With r²SCAN, we obtain for intermetallic PdAg (Pmmn, no. 59) an enthalpy of formation of -0.06 eV/atom.